Neutral interstitial niobium in Nb5Te4 (space group No. 87) (27-atom cell) was studied in PBE, where its electronic density of states near the Fermi level (within about 0.4 eV) equals 0.652 states/eV per atom.